Simulation summary

Ba$_3$N$_4$ (C2) by r2SCAN+rVV10 -> lowest principal plasma energy 0.56 eV, solar absorptance of a flat surface 47 %, negative of the ratio of the real to the imaginary part of the permittivity at 633 nm 0.00, spectral reflectance at 633 nm 51 %, visible light transmission (VLT) at 10 nm film thickness 71 %, 633 nm reflectivity contrast between light polarizations 47 points
HfScN$_2$ (Fd$\bar{3}$m) by r²SCAN -> lowest principal plasma energy 6.56 eV, solar absorptance of a flat surface 24 %, negative of the ratio of the real to the imaginary part of the permittivity at 633 nm 7.29, spectral reflectance at 633 nm 91 %, 633 nm reflectivity contrast between light polarizations 0 points, second-highest principal plasma energy divided by the highest 1
Cd$_3$Si$_8$C$_8$ (P3m1), wavelength: 633, thickness: 10 by r²SCAN -> lowest principal plasma energy 0.00 eV, second-highest principal plasma energy divided by the highest 1, spectral reflectance at 633 nm 65 %, negative of the ratio of the real to the imaginary part of the permittivity at 633 nm 0.86, lightness L* 82, CIE a* -10
Cu$_3$S$_2$ (P6$_3$/mmc) by r²SCAN -> lowest principal plasma energy 2.26 eV, solar absorptance of a flat surface 57 %, visible light transmission (VLT) at 200 nm film thickness 7 %, spectral reflectance at 633 nm 13 %, negative of the ratio of the real to the imaginary part of the permittivity at 633 nm 0.00, 633 nm reflectivity contrast between light polarizations 9 points
magnesium germanide (P6$_3$/mmc), wavelength: 633, thickness: 10 by GGA-PBEsol -> lowest principal plasma energy 5.19 eV, spectral reflectance at 633 nm 70 %, negative of the ratio of the real to the imaginary part of the permittivity at 633 nm 0.35, lightness L* 86, CIE a* 3, CIE 1976 colour parameter b* -2
PtMgAs (F$\bar{4}$3m), wavelength: 633, thickness: 10 by GGA-PBEsol -> lowest principal plasma energy 5.83 eV, bandwidth of hyperbolic dispersion 0.00 eV, 633 nm reflectivity contrast between light polarizations 0 points
Li5Pt3Sb3 (I-4m2) by r²SCAN -> lowest principal plasma energy 6.07 eV, solar absorptance of a flat surface 30 %, negative of the ratio of the real to the imaginary part of the permittivity at 633 nm 3.08, spectral reflectance at 633 nm 81 %, visible light transmission (VLT) at 10 nm film thickness 77 %, 633 nm reflectivity contrast between light polarizations 1 points
C15 Pd$_2$Sr, wavelength: 633, thickness: 10 by GGA-PBEsol -> lowest principal plasma energy 3.10 eV, second-highest principal plasma energy divided by the highest 1, spectral reflectance at 633 nm 63 %, negative of the ratio of the real to the imaginary part of the permittivity at 633 nm 0.27, lightness L* 80, CIE a* 1
Al$_2$PdMg$_3$Ca$_3$ (P$\bar{6}$2m), wavelength: 532, thickness: 10 by r²SCAN -> lowest principal plasma energy 3.91 eV, spectral reflectance at 532 nm 66 %, negative of the ratio of the real to the imaginary part of the permittivity at 532 nm 0.98, lightness L* 85, CIE a* 0.00, CIE 1976 colour parameter b* 1
AcB$_6$ (Pm$\bar{3}$m) by r²SCAN -> lowest principal plasma energy 5.86 eV, solar absorptance of a flat surface 38 %, negative of the ratio of the real to the imaginary part of the permittivity at 555 nm 0.00, spectral reflectance at 555 nm 10 %, visible light transmission (VLT) at 10 nm film thickness 85 %, 555 nm reflectivity contrast between light polarizations 0 points
Ti$_2$HfScN$_4$ (P3m1) by r²SCAN -> lowest principal plasma energy 4.40 eV, solar absorptance of a flat surface 26 %, negative of the ratio of the real to the imaginary part of the permittivity at 633 nm 4.07, spectral reflectance at 633 nm 86 %, 633 nm reflectivity contrast between light polarizations 0 points, second-highest principal plasma energy divided by the highest 1
PbTh$_2$ (I4/mcm), wavelength: 633, thickness: 10 by r²SCAN -> lowest principal plasma energy 3.05 eV, second-highest principal plasma energy divided by the highest 0.68, spectral reflectance at 633 nm 59 %, negative of the ratio of the real to the imaginary part of the permittivity at 633 nm 0.05, lightness L* 82, CIE a* -2
HfTa12O29 (I-4m2) by r²SCAN -> lowest principal plasma energy 0.05 eV, solar absorptance of a flat surface 64 %, negative of the ratio of the real to the imaginary part of the permittivity at 633 nm 0.00, spectral reflectance at 633 nm 22 %, visible light transmission (VLT) at 10 nm film thickness 89 %, 633 nm reflectivity contrast between light polarizations 7 points
half-Heusler MgPdSb (F-43m), wavelength: 633, thickness: 10 by GGA-PBEsol -> lowest principal plasma energy 6.20 eV, spectral width of the transparent region above the lowest plasmon frequency 0.00 eV, spectral reflectance at 633 nm 23 %, negative of the ratio of the real to the imaginary part of the permittivity at 633 nm 0.18, lightness L* 51, CIE a* 4
IrAg$_2$Br$_6$ (P$\bar{3}$1m) by r²SCAN -> lowest principal plasma energy 1.60 eV, solar absorptance of a flat surface 82 %, negative of the ratio of the real to the imaginary part of the permittivity at 633 nm 0.00, spectral reflectance at 633 nm 13 %, visible light transmission (VLT) at 10 nm film thickness 85 %
Pt$_3$Mg$_2$Li$_4$Ge$_3$ (P3m1) by r²SCAN -> lowest principal plasma energy 5.87 eV, solar absorptance of a flat surface 30 %, negative of the ratio of the real to the imaginary part of the permittivity at 633 nm 2.59, spectral reflectance at 633 nm 79 %, visible light transmission (VLT) at 10 nm film thickness 77 %
Hg2Cd (I4/mmm), wavelength: 413, thickness: 10 by r²SCAN -> lowest principal plasma energy 7.36 eV, second-highest principal plasma energy divided by the highest 0.85, spectral reflectance at 413 nm 70 %, negative of the ratio of the real to the imaginary part of the permittivity at 413 nm 0.73, lightness L* 89, CIE a* 1
CuLiS$_4$ (Pna2$_1$) by r²SCAN -> lowest principal plasma energy 1.34 eV, solar absorptance of a flat surface 57 %, negative of the ratio of the real to the imaginary part of the permittivity at 633 nm 0.12, spectral reflectance at 633 nm 23 %, visible light transmission (VLT) at 10 nm film thickness 83 %, 633 nm reflectivity contrast between light polarizations 20 points
SnAu$_2$Y (Fm$\bar{3}$m), wavelength: 633, thickness: 10 by GGA-PBE -> lowest principal plasma energy 6.42 eV, spectral reflectance at 633 nm 67 %, negative of the ratio of the real to the imaginary part of the permittivity at 633 nm 0.70, lightness L* 84, CIE a* -1, CIE 1976 colour parameter b* 10
Th$_4$BaP$_5$ (R$\bar{3}$m) by r²SCAN -> lowest principal plasma energy 1.78 eV, solar absorptance of a flat surface 59 %, negative of the ratio of the real to the imaginary part of the permittivity at 800 nm 0.00, spectral reflectance at 800 nm 12 %, visible light transmission (VLT) at 10 nm film thickness 56 %, 800 nm reflectivity contrast between light polarizations 4 points
MgNa$_2$CsP (P4/nmm) by r2SCAN+rVV10 -> lowest principal plasma energy 0.36 eV, solar absorptance of a flat surface 52 %, negative of the ratio of the real to the imaginary part of the permittivity at 633 nm 1.01, spectral reflectance at 633 nm 35 %, visible light transmission (VLT) at 10 nm film thickness 85 %, 633 nm reflectivity contrast between light polarizations 57 points
AuK$_2$ (Fm$\bar{3}$m) by r²SCAN -> lowest principal plasma energy 2.21 eV, solar absorptance of a flat surface 62 %, negative of the ratio of the real to the imaginary part of the permittivity at 633 nm 0.63, spectral reflectance at 633 nm 50 %, visible light transmission (VLT) at 10 nm film thickness 76 %
CdY$_2$H$_2$ (I4/mmm), wavelength: 633, thickness: 10 by r²SCAN -> lowest principal plasma energy 2.75 eV, spectral width of the transparent region above the lowest plasmon frequency 0.00 eV, spectral reflectance at 633 nm 40 %, negative of the ratio of the real to the imaginary part of the permittivity at 633 nm 0.00, lightness L* 70, CIE a* 1
SrNbO3 (Pnma) by r²SCAN -> lowest principal plasma energy 4.63 eV, solar absorptance of a flat surface 36 %, negative of the ratio of the real to the imaginary part of the permittivity at 633 nm 3.61, spectral reflectance at 633 nm 76 %, visible light transmission (VLT) at 10 nm film thickness 97 %, 633 nm reflectivity contrast between light polarizations 6 points